With GGA-PBEsol, we obtain for TiW3 [Pmm2] a room-temperature resistivity of 57.3 μΩ·cm.